the reaction CHCHC(CC)CHCHCC* + O* → CCHC(CC)CHCHCC* + OH* on Ru(0001); rev-vdW-DF2 (remark: not checked against measurements); Δ$_{r}$E for separately adsorbed species 0.42 eV
AlCl* + * → Al* + Cl* on Mo(111), with * a surface site; rev-vdW-DF2 (remark: this method puts whole depositions too far uphill); Δ$_{r}$E for separately adsorbed species -0.36 eV